DFT results

compound  symmetry  system  theory  effective mass of electrons [m₀]
ordered MoSe₀.₅Te₁.₅  Cm  isolated sheet, 1 layer  v2-sregTM  0.60